compound & case & functional & remark & ionization potential [eV] \\
\hline
Ga$_3$Te$_2$Se & two-dimensional crystal & BLYP & doubtful & 5.0 \\